Task: estimate the DFT-PBEsol result for Zr₄RhGa (I422).
Answer: near-Fermi-level density of states (DOS, window half-width ≈ 0.2 eV) 0.876 states/eV per atom, Voigt–Reuss–Hill shear modulus 36.99 GPa, modulus of elasticity (Hill average) 101.4 GPa, C11 190.6 GPa, C12 109.2 GPa and C13 97.87 GPa

Q: What does DFT (r2SCAN) give for the (001) surface of CrCo2 (Cmcm) (3.9 Å film) (remark: doubtful)?
A: The WF is 4.73 eV.

Task: estimate the SOGGA result for a (1 1 0) slab of MnP-type PdGe (Pnma) (9.1 Å thick film) (remark: doubtful: it includes the strain energy of another functional's geometry).
Answer: surface energy 1.46 J m-2

Task: estimate the BEEF-vdW result for PuPt₂ (Fd-3m).
Answer: near-Fermi-level density of states (DOS, window half-width ≈ 0.4 eV) 2.179 states/eV per atom, spin polarisation near the Fermi level 77.14 % and maximum local spin moment 5.277 Bohr magnetons

Task: estimate the PET-OMat-S (machine-learned potential) result for a neutral Pbᵢ center in MgPb₂S₂Se (I4/mmm) (pure-element reservoirs, 30-atom supercell).
Answer: formation enthalpy 2.31 eV

Task: estimate the hybrid DFT (HSE06) result for the (010) surface of Sc6Zn5Sn (Cmmm) (7.1 Å film).
Answer: calculated bandgap 0.00 eV

Q: What does DFT (r2SCAN) give for Sr substituting for Rh in TiRh3 (Pm-3m) (1 in 24)?
A: The substitution energy is 3.65 eV.

Task: estimate the hybrid DFT (HSE06) result for Cu₈Li₅Zn (C2/m).
Answer: calculated bandgap 0.00 eV

Task: estimate the PET-OMat-S (machine-learned potential) result for Mn₆Si₃Ge (R3m).
Answer: polycrystalline shear wave velocity 3.615 km s⁻¹ and θ_D^el 508.4 K

Task: estimate the DFT (r2SCAN) result for a (11-20) slab of BaCaZn₂Ge₂ (P-3m1) (4.3 Å thick film) (remark: doubtful: the average over energy may be far from the value at the Fermi level itself, and can even change the other way).
Answer: near-Fermi-level density of states (DOS, window half-width ≈ 0.2 eV) 0.236 states/eV per atom

Task: estimate the hybrid DFT (HSE06) result for a Ba_La center in MgLaIr₂Ge₂ (P-3m1) (1 in every 6 substituted).
Answer: near-Fermi-level density of states (DOS, window half-width ≈ 0.4 eV) 0.380 states/eV per atom

Q: What does DFT (r2SCAN) give for Zr₄Rh₄In₃Ga (Imm2)?
A: The formation enthalpy is -0.60 eV atom⁻¹.